First-principles data

interstitial H at the coincidence interface of tetragonal MoSi2(110) with N-terminated WC-type TaN(0001) (one solute atom per 0.71 nm², matched at 4:9 surface cells, rotated by 0.1°, TaN strained by 2.8% and 2.5%) was studied in RPBE (remark: the same calculation in r2SCAN missed its lab check; an idealized interface, with no sites tried inside the TaN; the fracture surfaces are metastable), where its Rice-Wang embrittlement energy per solute atom, signed negative for embrittlers and positive for cohesion enhancers, solute ending up on the TaN fracture surface equals -0.57 eV.
Within RPBE, Si substituting for Al at the metastable form of the coincidence interface of RuAl(110) with O-terminated α-quartz SiO2(0001) (one solute atom per 1.26 nm², matched at 10:6 surface cells, rotated by 0°, SiO2 strained by 1.1% and -1%) (remark: the same calculation in r2SCAN missed its lab check; an idealized interface, with no sites tried inside the SiO2; the partner has distorted; the clean interface may be only metastable; the host has moments that may be an artifact; the interface was relaxed in a higher electronic state; the conductor would break within itself first; the fracture surfaces are metastable; the bare oxygen-rich face may have a lower form) is found to have a Rice-Wang embrittlement energy per solute atom, signed negative for embrittlers and positive for cohesion enhancers, solute ending up on the RuAl fracture surface of 0.15 eV.
Ti at the Ru(0001)/O-terminated α-quartz SiO2(0001) coincidence interface (1 solute per 0.82 nm², 13:4 surface unit cell match, twist angle 13.9°, SiO2 strain -0.9% and -0.9%) was studied in GGA-PBEsol (remark: the same calculation in r2SCAN missed its lab check; an idealized interface, with no sites tried inside the SiO2; a lower, rearranged form isn't counted; the fracture surfaces are metastable; the bare oxygen-rich face may have a lower form), where its Rice-Wang change in work of separation per solute atom, solute on the Ru fracture surface (negative if embrittling) equals 1.93 eV.
Cl substituting for Mo at the coincidence interface of tetragonal MoSi2(110) with bcc Ta(110) (one solute atom per 1.06 nm², matched at 3:7 surface cells, rotated by 24.7°, Ta strained by 1.4% and -3.1%) was studied in r²SCAN (remark: this method missed its lab check; an idealized interface, with no sites tried inside the Ta; a lower, rearranged form isn't counted; the conductor would break within itself first), where its Rice-Wang embrittlement energy per solute atom, signed negative for embrittlers and positive for cohesion enhancers, solute ending up on the MoSi2 fracture surface equals -3.98 eV and its ΔW_sep (solute on the MoSi2 fracture surface) equals -0.60 J/m².
Within r²SCAN, P in hcp Ru at the symmetric tilt grain boundary with boundary plane (20-21) and rotation axis [1-210] (1 solute atom per 0.72 nm²) (remark: only its sign was checked against measurements; the host has moments that may be an artifact) is found to have a ΔW_sep per solute atom (Rice-Wang), solute at the most stable site of either fracture surface, negative for embrittlement of -1.84 eV and a W_sep(segregated) − W_sep(clean), solute at the lowest-energy site on either fracture surface of -0.41 J/m².
Cl substituting for Ti at the coincidence interface of C54 TiSi2(001) with Ti-terminated TiN(111) (1 solute per 1.38 nm², 7:19 surface-cell coincidence, twist 4.2°, TiN strain -3.1% and -3.6%, axes set so that a < b < c) was studied in RPBE (remark: the same calculation in r2SCAN missed its lab check; an idealized interface, with no sites tried inside the TiN; the host has moments that may be an artifact; the interface was relaxed in a higher electronic state; the conductor would break within itself first), where its Rice-Wang embrittlement energy per solute atom, signed negative for embrittlers and positive for cohesion enhancers, solute ending up on the TiN fracture surface equals -3.90 eV.
Within GGA-PBEsol, C at the Mo/β-Si3N4 coincidence phase boundary, (110) plane of Mo against (0001) plane of β-Si3N4 (1 solute per 1.05 nm², 15:2 surface unit cell match, twist angle 19.5°, Si3N4 strain 3.6% and 1.5%) (remark: the same calculation in r2SCAN missed its lab check; an idealized interface, with no sites tried inside the Si3N4; the fracture surfaces are metastable; includes a transfer of charge that parted faces wouldn't have) is found to have a Rice-Wang embrittlement energy per solute atom, signed negative for embrittlers and positive for cohesion enhancers, solute ending up on the Si3N4 fracture surface of 2.36 eV.
hydrogen solute at the Σ9 (221)[1-10] coincidence-site-lattice symmetric tilt boundary in bcc molybdenum (1 solute atom per 0.89 nm²) was studied in RPBE (remark: only its sign in r2SCAN was checked against measurements), where its ΔW_sep per solute atom (Rice-Wang), solute at the most stable site of either fracture surface, negative for embrittlement equals -0.54 eV.